First-principles data

| Compound | Symmetry | System | Method | Remark | Result |
|---|---|---|---|---|---|
| ScTi2InC | P4/mmm | - | PET-OMat-S (machine-learned potential) | - | ΔEf -0.59 eV/atom |
| VFe2Ni9 | Immm, no. 71 | - | MACE-MPA-0 (machine-learned potential) | - | ΔEf -0.12 eV/atom |
| WVTe4 | R3m, no. 160 | on the lattice of WMoTe4 | rVV10 | - | average DOS within approximately ±0.2 eV of the Fermi level 0.208 states/eV per atom; spin polarisation of the electronic states near the Fermi level -26.61 %; largest on-site spin moment 1.014 μB |
| Ga2C | P63/mmc, no. 194 | - | WC | - | average DOS within approximately ±0.2 eV of the Fermi level 0.100 states/eV per atom |
| Cu8SnSi | P4/m | - | r2SCAN+SOC | - | excess enthalpy over a mechanical mixture of I4/m Cu4Si and I4/m Cu4Sn 5.563 meV atom⁻¹ |
| SnSSe | Cc, no. 9 | - | HSE12s | - | calculated smallest valence-to-conduction band gap at the same k-point 2.568 eV |
| ordered CdS0.25Se0.75 | Pm, no. 6 | - | HSE | - | calculated smallest valence-to-conduction band gap at the same k-point 1.621 eV |
| ordered TiS0.4Se1.2Te0.4 | P3m1, no. 156 | - | DFT-LDA | doubtful: it includes the strain energy of another functional's geometry | ΔEf -1.08 eV/atom |